Computed values

* orthorhombic Cs2Na2HfS4 [C222]: PBEsol volume per atom 33.1 Å3/atom
* cubic Ti3Sn [Pm-3m], +1.6% equibiaxial strain in (001): r²SCAN+SOC ⟨vF⟩ 1.827 10⁵ m/s, total energy per atom referenced to zero strain 2.550 meV per atom, average in-plane normal stress (+ tensile, − compressive) 1.198 GPa
* monoclinic TiWO5 [C2/c]: PBEsol mean bond length between the Ti site and its 4 nearest neighbours 1.808 Å
* BaNiGe2 [Cmcm]: BLYP electronic density of states near the Fermi level (within about 0.2 eV) 0.665 states/eV per atom
* rhombohedral FrCrTe2 [R-3m]: HSE06 volume per atom 33.6 Å3/atom
* Ba3SrGe2O6 [P-3m1], -2% biaxial strain in the (10-10) plane: rev-vdW-DF2 harmonic mean of the directional hole effective masses 1.052 mₑ
* monoclinic FeGe2 [C2/m]: PBEsol volume per atom 13.9 Å3/atom
* Pd4CuAu [C2/m]: r2SCAN mean bond length between the Au site and its 12 nearest neighbours 2.777 Å
* rhombohedral MnGe3Te4 [R-3m]: N12 highest spin moment of any atom 3.847 μ_B
* rhombohedral Mg4Pt2Ag [R-3m], -2.4% (0001) biaxial strain, out-of-plane dimension fixed: r2SCAN (remark: doubtful) total energy per atom referenced to zero strain 15.06 meV per atom
* tetragonal Ir4Ru5Ni [P4/mmm]: BEEF-vdW (remark: doubtful: it includes the strain energy of another functional's geometry) E_f 0.03 eV per atom
* hexagonal close-packed Ti: PBEsol electronic density of states near the Fermi level (within about 0.2 eV) 1.136 states/eV per atom, ⟨vF⟩ 2.539 10⁵ m/s